Simulation summary

HSE06 (partly with r2SCAN force constants) + T-matrix and Boltzmann transport predicts that the point defect Li_Si in 3C-SiC (F-43m, No. 216) (net charge: -1, unpaired electrons: 2, free-carrier scattering omitted) (remark: the same calculation in r2SCAN missed its lab check on dopants that give free carriers; the defect's scattering is probably a little low; leaves out scattering by the defect's spin or reorientation; may not be converged in the phonon mesh; rough, as its electronic state depends on the k-points) has a defect density threshold for 10% suppression of κ_ph at room temperature of 4.8e+18 per cm³ and a defect density threshold for 50% suppression of κ_ph at room temperature of 7.3e+19 per cm³.
PBEsol (partly with r2SCAN force constants) + T-matrix and Boltzmann transport gives the point defect Hf_Mg in MgO (defect charge +1, spin moment 1 μ_B, phonon-electron scattering not included) (remark: the same calculation in r2SCAN missed its lab check on dopants that give free carriers; the defect's scattering is probably a little low; leaves out scattering by the defect's spin or reorientation; the force constants are rough; sensitive to a small gap between the defect's levels) a defect density threshold for 10% suppression of κ_ph at room temperature of 9.6e+18 per cm³ and a defect density threshold for 50% suppression of κ_ph at room temperature of 1.5e+20 per cm³.
r2SCAN + T-matrix and Boltzmann transport gives the point defect Pt_Zn in rhombohedral ZnInGaO4 (R3m, No. 160) (ordered structure, charge state +2, 2 unpaired electrons, phonon-carrier scattering neglected, directionally averaged) (remark: this method missed its lab check on dopants that give free carriers; the defect's scattering is probably a little low; leaves out scattering by the defect's spin or reorientation; the real, disordered material conducts heat much less well) a defect density threshold for 10% suppression of κ_ph at room temperature of 9.5e+18 per cm³ and a defect density threshold for 50% suppression of κ_ph at room temperature of 1.9e+20 per cm³.
PBEsol (partly with r2SCAN force constants) + T-matrix and Boltzmann transport predicts that the point defect C_Se in ZnSe (defect charge -2, carrier-phonon scattering not included) (remark: the same calculation in r2SCAN missed its lab check on dopants that give free carriers; the defect's scattering is probably a little low) has a defect density threshold for 10% suppression of κ_ph at room temperature of 3.6e+19 per cm³ and a defect density threshold for 50% suppression of κ_ph at room temperature of 6.1e+20 per cm³.
HSE06 (partly with r2SCAN force constants) + T-matrix and Boltzmann transport predicts that the point defect S_Si in Si (neutral charge state) (remark: the same calculation in r2SCAN missed its lab check; rough, as its electronic state depends on the k-points; the force constants are rough) has a defect density threshold for 10% suppression of κ_ph at room temperature of 2.1e+18 per cm³ and a defect density threshold for 50% suppression of κ_ph at room temperature of 4e+19 per cm³.
PBEsol (partly with r2SCAN force constants) + T-matrix and Boltzmann transport gives the point defect Hf_In in InN (q = +1, without phonon-carrier scattering, orientational average) (remark: the same calculation in r2SCAN missed its lab check on dopants that give free carriers; the defect's scattering is probably a little low; the host's gap nearly or wholly closes in this functional) a defect density threshold for 10% suppression of κ_ph at room temperature of 3.9e+19 per cm³ and a defect density threshold for 50% suppression of κ_ph at room temperature of 4.8e+20 per cm³.
r2SCAN + T-matrix and Boltzmann transport gives the point defect Sn_Zn in ZnTe (uncharged defect, tin relaxed away from the ideal site, effectively an interstitial with an adjacent vacancy) (remark: this method missed its lab check) a defect density threshold for 10% suppression of κ_ph at room temperature of 5.8e+18 per cm³ and a defect density threshold for 50% suppression of κ_ph at room temperature of 7.8e+19 per cm³.
PBEsol (partly with r2SCAN force constants) + T-matrix and Boltzmann transport gives the point defect Al_i in InAs (defect charge +3, carrier-phonon scattering not included) (remark: the same calculation in r2SCAN missed its lab check on dopants that give free carriers; the defect's scattering is probably a little low; the host's gap nearly or wholly closes in this functional) a defect density threshold for 10% suppression of κ_ph at room temperature of 7.1e+18 per cm³ and a defect density threshold for 50% suppression of κ_ph at room temperature of 1.5e+20 per cm³.
HSE06 (partly with r2SCAN force constants) + T-matrix and Boltzmann transport predicts that the point defect Na_i in cubic C (Fd-3m, No. 227) (defect charge -1, carrier-phonon scattering not included) (remark: the same calculation in r2SCAN missed its lab check on dopants that give free carriers; from a small supercell, whose images affect the defect strongly) has a defect density threshold for 10% suppression of κ_ph at room temperature of 1.1e+18 per cm³ and a defect density threshold for 50% suppression of κ_ph at room temperature of 1.5e+19 per cm³.
PBEsol (partly with r2SCAN force constants) + T-matrix and Boltzmann transport gives the point defect La_Al in zinc-blende AlP (neutral charge state) (remark: the same calculation in r2SCAN missed its lab check; from a small supercell, whose images affect the defect strongly) a defect density threshold for 10% suppression of κ_ph at room temperature of 3.4e+18 per cm³ and a defect density threshold for 50% suppression of κ_ph at room temperature of 5.2e+19 per cm³.
r2SCAN + T-matrix and Boltzmann transport gives the point defect Mn_i in corundum (Al2O3) (orientation-averaged, defect charge +3, spin moment 2 μ_B, neglecting scattering by free electrons and holes) (remark: this method missed its lab check on dopants that give free carriers; the defect's scattering is probably a little low; leaves out scattering by the defect's spin or reorientation) a defect density threshold for 10% suppression of κ_ph at room temperature of 2.4e+19 per cm³ and a defect density threshold for 50% suppression of κ_ph at room temperature of 3.7e+20 per cm³.